Simulation summary

| Crystal | Space group | System | Theory | Remark | Result |
|---|---|---|---|---|---|
| 3C-GaP | - | vacancy–Te defect pair (V_Ga–Te_P), charge -2, atom: Ga with 3 P at 2.35 to 2.36 Å and 1 Te at 2.61 Å, 2.6 Å from the defect | PBEsol ΔSCF on r2SCAN geometries | such values missed their lab check, which had only other elements; one k-point can split like atoms by about 0.3 eV | Ga 2p core-level shift (CLS) referenced to the ideal bulk crystal -0.44 eV |
| gaseous TaEt | - | name: ethyltantalum | G0W0@ωB97X-D3(BJ)//ωB97X-D3(BJ) | not checked against measurements | ionisation energy of occupied level 1, counted from the highest, degenerate levels grouped 6.4 eV; ionisation energy of occupied level 2, counted from the highest, degenerate levels grouped 7.0 eV; ionisation energy of occupied level 3, counted from the highest, degenerate levels grouped 7.5 eV; ionisation energy of occupied level 4, counted from the highest, degenerate levels grouped 9.9 eV; ionisation energy of occupied level 5, counted from the highest, degenerate levels grouped 12.7 eV; ionisation energy of occupied level 6, counted from the highest, degenerate levels grouped 13.1 eV |
| 3C-SiC | F4̄3m, No. 216 | vanadium substitutional on C, charge state +1, 2 unpaired electrons, off-site V resembling a vacancy-interstitial pair | r2SCAN | - | d(V–Si) for the 2nd–3rd closest Si neighboring V or its starting site 2.23 Å; spring constant for stretching between vanadium and each of the 2nd through 3rd closest silicon atoms adjacent to it or to its initial position 15.3 eV/Å²; distance r(V–Si) to the 4th nearest Si (counting atoms neighbouring V or its site before relaxation) 2.99 Å; V–Si bond-stretching force constant (4th closest Si atom among the neighbours of V and of its original site) -1.1 eV/Å² |
| Si₀.₅Ge₀.₅(100) slab with one Si-bound OH and one Ge-bound H per dimer, alternating between the two sides of the row | - | reacted RuO4 (split into O2Ru (on Ge and Si), O (on Si) and O (on Ge and Si)), adsorption density 0.82 nm⁻² | r2SCAN on r2SCAN+rVV10 geometries | one random arrangement of the alloy; other products may be lower | ΔVL on adsorption with respect to the adsorbate-free substrate 0.50 eV |